Task: estimate the PBEsol result for Ru migration by the interstitial mechanism in BN in F-43m (path: the lowest for long-range travel, charge +1) (remark: a rival form or path lies close; not checked against measurements).
Answer: activation volume for migration (positive when the barrier increases with pressure) -1.4 Å³, lowest slope of migration energy vs. tensile biaxial strain in the (001) plane among hop orientations 12 meV/%, strain derivative of the migration barrier for biaxial strain in the (001) plane (tensile positive), maximum over orientations 121 meV/%, lower limit over orientations of the slope of hopping barrier versus tensile strain, uniaxial loading along [110] -115 meV/% and largest (most positive) strain coefficient of the migration energy among orientations, under uniaxial tension along [110] 136 meV/%

Q: What does PBEsol give for zinc diffusing interstitially in wurtzite GaN (path: the lowest for long-range travel within one plane, charge +2) (remark: a rival form or path lies close; not checked against measurements)?
A: The activation volume for migration (positive when the barrier increases with pressure) is 3.9 Å³, the rate of change of the diffusion barrier with equibiaxial tensile strain in the (001) plane is -47 meV/%, the lower limit over orientations of the slope of hopping barrier versus tensile strain, uniaxial loading along [100] is -48 meV/% and the largest (most positive) strain coefficient of the migration energy among orientations, under uniaxial tension along [100] is 33 meV/%.

Q: What does HSE06 give for $\mathrm{V_{Hf}}$-mediated $\mathrm{Si_{Hf}}$ diffusion in HfO$_2$ in No. 29 (path: the lowest for long-range travel along one line, charge -4) (remark: a rival form or path lies close; not checked against measurements)?
A: The activation volume for migration (positive when the barrier increases with pressure) is -7.2 Å³, the rate of change of the diffusion barrier with equibiaxial tensile strain in the (001) plane is 200 meV/% and the strain derivative of the migration barrier for uniaxial stress along [100] (tensile strain positive) is 7 meV/%.

Task: estimate the PBEsol result for Ag migration by the interstitial mechanism in alpha-Al2O3 in R-3c (path: the lowest for long-range travel within one plane, charge +1) (remark: a rival form or path lies close; not checked against measurements).
Answer: activation volume for migration (positive when the barrier increases with pressure) -0.1 Å³, rate of change of the diffusion barrier with equibiaxial tensile strain in the (001) plane -40 meV/%, lower limit over orientations of the slope of hopping barrier versus tensile strain, uniaxial loading along [100] -92 meV/% and largest (most positive) strain coefficient of the migration energy among orientations, under uniaxial tension along [100] 71 meV/%

Q: What does PBEsol give for Cr migration by the vacancy mechanism in Rh in Fm-3m (path: the lowest for long-range travel, on Rh's site, paired with a vacancy of Rh) (remark: this method missed its lab check)?
A: The activation volume for migration (positive when the barrier increases with pressure) is 2.4 Å³, the lowest slope of migration energy vs. tensile biaxial strain in the (111) plane among hop orientations is -91 meV/%, the strain derivative of the migration barrier for biaxial strain in the (111) plane (tensile positive), maximum over orientations is -31 meV/%, the lower limit over orientations of the slope of hopping barrier versus tensile strain, uniaxial loading along [100] is -100 meV/% and the largest (most positive) strain coefficient of the migration energy among orientations, under uniaxial tension along [100] is 25 meV/%.

Task: estimate the PBEsol result for nickel diffusing interstitially in diamond (C) (path: the lowest for long-range travel, charge 0) (remark: the same calculation in r2SCAN missed its lab check).
Answer: activation volume for migration (positive when the barrier increases with pressure) -1.4 Å³, lowest slope of migration energy vs. tensile biaxial strain in the (001) plane among hop orientations 64 meV/%, strain derivative of the migration barrier for biaxial strain in the (001) plane (tensile positive), maximum over orientations 70 meV/%, lower limit over orientations of the slope of hopping barrier versus tensile strain, uniaxial loading along [110] -108 meV/% and largest (most positive) strain coefficient of the migration energy among orientations, under uniaxial tension along [110] 172 meV/%

Task: estimate the r²SCAN result for aluminum diffusing interstitially in zinc-blende GaAs in No. 216 (path: the lowest for long-range travel, charge +1) (remark: a rival form or path lies close; this method missed its lab check).
Answer: activation volume for migration (positive when the barrier increases with pressure) 5.0 Å³, rate of change of the diffusion barrier with equibiaxial tensile strain in the (001) plane -26 meV/%, lower limit over orientations of the slope of hopping barrier versus tensile strain, uniaxial loading along [110] -47 meV/% and largest (most positive) strain coefficient of the migration energy among orientations, under uniaxial tension along [110] 22 meV/%

Task: estimate the PBEsol result for C migration by the interstitial mechanism in diamond cubic Si in Fd-3m (path: the lowest for long-range travel, charge 0) (remark: the same calculation in r2SCAN missed its lab check).
Answer: activation volume for migration (positive when the barrier increases with pressure) -5.2 Å³, lowest slope of migration energy vs. tensile biaxial strain in the (001) plane among hop orientations -83 meV/%, strain derivative of the migration barrier for biaxial strain in the (001) plane (tensile positive), maximum over orientations 96 meV/%, lower limit over orientations of the slope of hopping barrier versus tensile strain, uniaxial loading along [110] -43 meV/% and largest (most positive) strain coefficient of the migration energy among orientations, under uniaxial tension along [110] 89 meV/%

Task: estimate the HSE06 result for Si migration by the vacancy mechanism in bixbyite In2O3 in Ia-3 (path: the lowest for long-range travel, on In's site, paired with a vacancy of In, charge -2) (remark: a rival form or path lies close; not checked against measurements).
Answer: activation volume for migration (positive when the barrier increases with pressure) -10.8 Å³, lowest slope of migration energy vs. tensile biaxial strain in the (001) plane among hop orientations -2 meV/%, strain derivative of the migration barrier for biaxial strain in the (001) plane (tensile positive), maximum over orientations 250 meV/%, lower limit over orientations of the slope of hopping barrier versus tensile strain, uniaxial loading along [110] -12 meV/% and largest (most positive) strain coefficient of the migration energy among orientations, under uniaxial tension along [110] 102 meV/%

Q: What does PBEsol give for $\mathrm{V_{P}}$-mediated $\mathrm{N_{P}}$ diffusion in cubic InP in No. 216 (path: the lowest for long-range travel, charge +1) (remark: a rival form or path lies close; the same calculation in r2SCAN missed its lab check)?
A: The activation volume for migration (positive when the barrier increases with pressure) is 7.3 Å³, the lowest slope of migration energy vs. tensile biaxial strain in the (001) plane among hop orientations is -53 meV/%, the strain derivative of the migration barrier for biaxial strain in the (001) plane (tensile positive), maximum over orientations is 17 meV/%, the lower limit over orientations of the slope of hopping barrier versus tensile strain, uniaxial loading along [110] is -93 meV/% and the largest (most positive) strain coefficient of the migration energy among orientations, under uniaxial tension along [110] is 47 meV/%.

Task: estimate the HSE06 result for N migration by the interstitial mechanism in InGaZnO4 in P2/m (with its cations ordered, path: the lowest for long-range travel along one line, charge +3) (remark: a rival form or path lies close; not checked against measurements).
Answer: activation volume for migration (positive when the barrier increases with pressure) -3.8 Å³, rate of change of the diffusion barrier with equibiaxial tensile strain in the (001) plane 70 meV/% and strain derivative of the migration barrier for uniaxial stress along [100] (tensile strain positive) 49 meV/%

Task: estimate the HSE06 result for carbon diffusing interstitially in diamond-cubic Ge (path: the lowest for long-range travel, charge 0) (remark: the same calculation in r2SCAN missed its lab check).
Answer: activation volume for migration (positive when the barrier increases with pressure) 3.5 Å³, lowest slope of migration energy vs. tensile biaxial strain in the (001) plane among hop orientations -44 meV/%, strain derivative of the migration barrier for biaxial strain in the (001) plane (tensile positive), maximum over orientations 27 meV/%, lower limit over orientations of the slope of hopping barrier versus tensile strain, uniaxial loading along [110] -66 meV/% and largest (most positive) strain coefficient of the migration energy among orientations, under uniaxial tension along [110] 27 meV/%

Task: estimate the RPBE result for $\mathrm{V_{Si}}$-mediated $\mathrm{P_{Si}}$ diffusion in C54 TiSi$_2$ (path: the lowest for long-range travel along one line) (remark: a rival form or path lies close; not checked against measurements).
Answer: activation volume for migration (positive when the barrier increases with pressure) 1.9 Å³, rate of change of the diffusion barrier with equibiaxial tensile strain in the (001) plane -25 meV/% and strain derivative of the migration barrier for uniaxial stress along [100] (tensile strain positive) -32 meV/%

Task: estimate the r²SCAN result for hydrogen diffusing interstitially in hcp Ti (path: the lowest for long-range travel) (remark: a rival form or path lies close; the same calculation in PBEsol missed its lab check).
Answer: activation volume for migration (positive when the barrier increases with pressure) 2.1 Å³, rate of change of the diffusion barrier with equibiaxial tensile strain in the (001) plane -10 meV/%, lower limit over orientations of the slope of hopping barrier versus tensile strain, uniaxial loading along [100] -11 meV/% and largest (most positive) strain coefficient of the migration energy among orientations, under uniaxial tension along [100] 12 meV/%

Task: estimate the r²SCAN result for $\mathrm{V_{Ta}}$-mediated $\mathrm{Mn_{Ta}}$ diffusion in Ta in No. 229 (path: the lowest for long-range travel) (remark: the same calculation in PBEsol missed its lab check).
Answer: activation volume for migration (positive when the barrier increases with pressure) 6.1 Å³, lowest slope of migration energy vs. tensile biaxial strain in the (110) plane among hop orientations -94 meV/%, strain derivative of the migration barrier for biaxial strain in the (110) plane (tensile positive), maximum over orientations -53 meV/% and strain derivative of the migration barrier for uniaxial stress along [100] (tensile strain positive) -19 meV/%

Task: estimate the PBEsol result for palladium diffusing interstitially in alpha-quartz SiO$_2$ in No. 154 (path: the lowest for long-range travel along one line, charge 0) (remark: a rival form or path lies close; not checked against measurements).
Answer: activation volume for migration (positive when the barrier increases with pressure) 3.7 Å³, rate of change of the diffusion barrier with equibiaxial tensile strain in the (001) plane -13 meV/%, lower limit over orientations of the slope of hopping barrier versus tensile strain, uniaxial loading along [100] -25 meV/% and largest (most positive) strain coefficient of the migration energy among orientations, under uniaxial tension along [100] 4 meV/%

Q: What does r²SCAN give for tin diffusing interstitially in monoclinic ZrO$_2$ in No. 14 (path: the lowest for long-range travel along one line, charge 0) (remark: a rival form or path lies close; not checked against measurements)?
A: The activation volume for migration (positive when the barrier increases with pressure) is 10.0 Å³, the rate of change of the diffusion barrier with equibiaxial tensile strain in the (001) plane is -116 meV/% and the strain derivative of the migration barrier for uniaxial stress along [100] (tensile strain positive) is -67 meV/%.

Q: What does r²SCAN give for $\mathrm{V_{Cu}}$-mediated $\mathrm{Mo_{Cu}}$ diffusion in Cu in No. 225 (path: the lowest for long-range travel) (remark: a rival form or path lies close; the same calculation in PBEsol missed its lab check)?
A: The activation volume for migration (positive when the barrier increases with pressure) is 0.4 Å³, the lowest slope of migration energy vs. tensile biaxial strain in the (111) plane among hop orientations is -45 meV/%, the strain derivative of the migration barrier for biaxial strain in the (111) plane (tensile positive), maximum over orientations is 35 meV/%, the lower limit over orientations of the slope of hopping barrier versus tensile strain, uniaxial loading along [100] is -66 meV/% and the largest (most positive) strain coefficient of the migration energy among orientations, under uniaxial tension along [100] is 32 meV/%.

Task: estimate the r²SCAN result for F migration by the vacancy mechanism in rutile GeO2 in P42/mnm (path: the lowest for long-range travel along one line, on O's site, paired with a vacancy of O, charge +3) (remark: the pair may not be bound; a rival form or path lies close; not checked against measurements).
Answer: activation volume for migration (positive when the barrier increases with pressure) 1.9 Å³, rate of change of the diffusion barrier with equibiaxial tensile strain in the (001) plane 40 meV/%, lower limit over orientations of the slope of hopping barrier versus tensile strain, uniaxial loading along [100] -13 meV/% and largest (most positive) strain coefficient of the migration energy among orientations, under uniaxial tension along [100] 34 meV/%

Q: What does RPBE give for $\mathrm{V_{Ir}}$-mediated $\mathrm{Au_{Ir}}$ diffusion in fcc Ir in No. 225 (path: the lowest for long-range travel) (remark: the same calculation in PBEsol missed its lab check)?
A: The activation volume for migration (positive when the barrier increases with pressure) is 3.7 Å³, the lowest slope of migration energy vs. tensile biaxial strain in the (111) plane among hop orientations is -153 meV/%, the strain derivative of the migration barrier for biaxial strain in the (111) plane (tensile positive), maximum over orientations is -75 meV/%, the lower limit over orientations of the slope of hopping barrier versus tensile strain, uniaxial loading along [100] is -177 meV/% and the largest (most positive) strain coefficient of the migration energy among orientations, under uniaxial tension along [100] is 48 meV/%.

Task: estimate the PBEsol result for fluorine diffusing interstitially in MnP-type NiSi in No. 62 (path: the lowest for long-range travel along one line) (remark: a rival form or path lies close; not checked against measurements).
Answer: activation volume for migration (positive when the barrier increases with pressure) -2.5 Å³, rate of change of the diffusion barrier with equibiaxial tensile strain in the (001) plane 16 meV/% and strain derivative of the migration barrier for uniaxial stress along [100] (tensile strain positive) 22 meV/%

Task: estimate the RPBE result for $\mathrm{V_{Ru}}$-mediated $\mathrm{Ga_{Ru}}$ diffusion in hcp Ru in No. 194 (path: the lowest for long-range travel) (remark: a rival form or path lies close; the same calculation in PBEsol missed its lab check).
Answer: activation volume for migration (positive when the barrier increases with pressure) 2.2 Å³, rate of change of the diffusion barrier with equibiaxial tensile strain in the (001) plane -65 meV/%, lower limit over orientations of the slope of hopping barrier versus tensile strain, uniaxial loading along [100] -58 meV/% and largest (most positive) strain coefficient of the migration energy among orientations, under uniaxial tension along [100] 43 meV/%

Q: What does r²SCAN give for $\mathrm{V_{O}}$-mediated $\mathrm{C_{O}}$ diffusion in wurtzite ZnO (path: the lowest for long-range travel, charge 0) (remark: a rival form or path lies close; not checked against measurements)?
A: The activation volume for migration (positive when the barrier increases with pressure) is 4.5 Å³, the rate of change of the diffusion barrier with equibiaxial tensile strain in the (001) plane is 83 meV/%, the lower limit over orientations of the slope of hopping barrier versus tensile strain, uniaxial loading along [100] is -49 meV/% and the largest (most positive) strain coefficient of the migration energy among orientations, under uniaxial tension along [100] is 94 meV/%.

Q: What does RPBE give for Ag migration by the vacancy mechanism in Au in Fm-3m (path: the lowest for long-range travel, on Au's site, paired with a vacancy of Au) (remark: a rival form or path lies close; the same calculation in PBEsol missed its lab check)?
A: The activation volume for migration (positive when the barrier increases with pressure) is 3.4 Å³, the lowest slope of migration energy vs. tensile biaxial strain in the (111) plane among hop orientations is -26 meV/%, the strain derivative of the migration barrier for biaxial strain in the (111) plane (tensile positive), maximum over orientations is -4 meV/%, the lower limit over orientations of the slope of hopping barrier versus tensile strain, uniaxial loading along [100] is -41 meV/% and the largest (most positive) strain coefficient of the migration energy among orientations, under uniaxial tension along [100] is 18 meV/%.